Simulation summary

Nb₂Rh₉Zn (P4/mmm) was studied in r2SCAN, where its spectral extent of optical hyperbolicity equals 0.00 eV and its ⟨ε2^inter⟩ (800–2500 nm) equals 56.